First-principles data

Formula & Symmetry & System & Method & Remark & Electron affinity [eV] \\
\hline
(1 0 0)-oriented As$_{2}$In$_{3}$P surface & Imm2 & slab thickness = 8.5 Å & GGA-PBEsol & - & 4.04 \\
(0 1 0)-oriented Pb$_{3}$SSe$_{3}$Sn surface & Cm & slab thickness = 6.4 Å & GGA-PBEsol & - & 4.02 \\
Bi$_{2}$SbScTe$_{6}$ & Pm & nanosheet, 2 layers thick & HISS & doubtful & 4.76 \\
(1 1 0)-oriented strontium pyrophosphate surface & C2/m & slab thickness = 11.4 Å & HSE06 hybrid DFT & - & 0.89 \\